* Co₃Cu₂ (Immm), under uniaxial strain of -0.8% in the [100] direction: DFT (LDA) distance from Cu to its farthest first-shell neighbor 2.469 Å, average strain perpendicular to the loading direction 0.263 %
* Cu₆ZnBi (Pmm2), +2% biaxial strain parallel to (010): DFT-r2SCAN distance from Cu to its farthest first-shell neighbor 3.092 Å, (010) out-of-plane strain -3.114 %
* Co2Ni3Cu2 (Cm), -1.6% uniaxial strain along [001]: DFT-PBEsol distance from Cu to its farthest first-shell neighbor 2.526 Å, average strain perpendicular to the loading direction 0.598 %
* RuCuAl₂ (Cmme), under uniaxial strain of -2.4% in the [100] direction: DFT-r2SCAN distance from Cu to its farthest first-shell neighbor 2.886 Å, average strain perpendicular to the loading direction 0.522 %
* Co₂NiCu₂ (Imm2): DFT-PBEsol distance from Cu to its farthest first-shell neighbor 2.506 Å
* RuCuAl₄ (Cmmm): DFT (LDA) distance from Cu to its farthest first-shell neighbor 3.134 Å
* Ru₃Cu₄Al₃ (Pm), at 5 gigapascals: DFT-r2SCAN distance from Cu to its farthest first-shell neighbor 3.034 Å, volume change -2.589 %
* Pt₂CuAl₅ (Pm), +3% biaxial strain parallel to (010): DFT-r2SCAN distance from Cu to its farthest first-shell neighbor 2.865 Å, (010) out-of-plane strain -5.092 %